Formula & Symmetry & Method & V/N [Å^3/atom] \\
\hline
ScO2 & P4_2/mnm, tetragonal & DFT (LDA) & 12 \\